Task: estimate the r²SCAN result for orthorhombic CaCu6Ga6 [Immm].
Answer: heat of formation -0.24 eV atom⁻¹

Task: estimate the r²SCAN result for orthorhombic HfZrAs [Pnnm].
Answer: heat of formation -1.00 eV atom⁻¹

Q: What does r²SCAN+U give for orthorhombic YIn11Mo12O48 [Cmmm]?
A: The heat of formation is -2.03 eV atom⁻¹.

Q: What does r²SCAN+U give for orthorhombic Ba8Mn8O23 [Amm2]?
A: The heat of formation is -2.55 eV atom⁻¹.

Q: What does r²SCAN give for rhombohedral Mg4Ag3Zn [R-3m]?
A: The heat of formation is -0.18 eV atom⁻¹.

Task: estimate the r²SCAN+rVV10 result for monoclinic NaCdSbS3 [C2/c].
Answer: heat of formation -0.80 eV atom⁻¹

Q: What does r²SCAN+rVV10 give for tetragonal In2AlP3 [I-4m2]?
A: The heat of formation is -0.46 eV atom⁻¹.

Task: estimate the r²SCAN result for MnP-type CrP [Pnma] (no spin).
Answer: heat of formation -0.43 eV atom⁻¹
In the lab, CrP (Pnma) shows a formation enthalpy of -106.7 kJ/mol (298 K, relative to red phosphorus).

Q: What does HSE06 give for triclinic TiGe4O10 [P-1]?
A: The heat of formation is -1.97 eV atom⁻¹.

Q: What does r²SCAN give for trigonal Ti3TaGa2N2 [P3m1]?
A: The heat of formation is -1.18 eV atom⁻¹.

Q: What does r²SCAN give for trigonal Sr7GeTa32O88 [P312]?
A: The heat of formation is -3.17 eV atom⁻¹.

Q: What does r²SCAN give for triclinic Ag16Hg8CoSi7O32 [P1]?
A: The heat of formation is -1.14 eV atom⁻¹.

Q: What does rev-vdW-DF2 give for rhombohedral Sb2Se2S [R3m]?
A: The heat of formation is -0.25 eV atom⁻¹.

Task: estimate the r²SCAN result for Ba2Ni5Ge4 [C2/m].
Answer: heat of formation -0.47 eV atom⁻¹

Q: What does r²SCAN give for tetragonal LaPt2Si2 [I4/mmm]?
A: The heat of formation is -1.09 eV atom⁻¹.

Task: estimate the r²SCAN+D4 result for cubic Y4As3 [I-43d].
Answer: heat of formation -1.47 eV atom⁻¹

Task: estimate the r²SCAN result for CsCa(CO3)F [P-62m].
Answer: heat of formation -2.62 eV atom⁻¹

Task: estimate the r²SCAN0 result for monoclinic Sc8SbSi7O28 [Cm].
Answer: heat of formation -3.36 eV atom⁻¹

Q: What does r²SCAN give for hexagonal CaCu3Al2 [P6/mmm]?
A: The heat of formation is -0.29 eV atom⁻¹.

Q: What does r²SCAN+rVV10 give for tetragonal CsBrO4 [I41/amd]?
A: The heat of formation is -0.49 eV atom⁻¹.

Q: What does r²SCAN give for MnCo3Al2 [P4/mmm]?
A: The heat of formation is -0.39 eV atom⁻¹.

Q: What does r²SCAN give for Pd14Ru2OTe16 [Amm2] (no spin)?
A: The heat of formation is -0.31 eV atom⁻¹.

Task: estimate the r²SCAN result for ScRhSb [F-43m].
Answer: heat of formation -1.05 eV atom⁻¹

Task: estimate the r²SCAN result for Sr4MoO6 [R-3c].
Answer: heat of formation -2.78 eV atom⁻¹

Q: What does r²SCAN give for triclinic Na7Sr8Mn8FeH48 [P1]?
A: The heat of formation is -0.32 eV atom⁻¹.

Q: What does r²SCAN give for Y5Au2Si2 [Cmce]?
A: The heat of formation is -0.84 eV atom⁻¹.

Task: estimate the r²SCAN+rVV10 result for tetragonal La2SbTe3 [P-4m2].
Answer: heat of formation -1.57 eV atom⁻¹

Q: What does r²SCAN give for PtZr7O16 [P1]?
A: The heat of formation is -3.24 eV atom⁻¹.

Task: estimate the r²SCAN result for monoclinic Dy2Zr2N3 [C2/m].
Answer: heat of formation -1.70 eV atom⁻¹

Q: What does HSE06 give for ecandrewsite (ZnTiO3)?
A: The heat of formation is -2.53 eV atom⁻¹.
In experiments on it, the formation enthalpy is -309.1 kcal/mol, or -2.681 eV/atom (298 K).

Q: What does r²SCAN give for Heusler Co2NbGa?
A: The heat of formation is -0.34 eV atom⁻¹.

Q: What does r²SCAN+rVV10 give for Tl2Se2S [P21/c]?
A: The heat of formation is -0.20 eV atom⁻¹.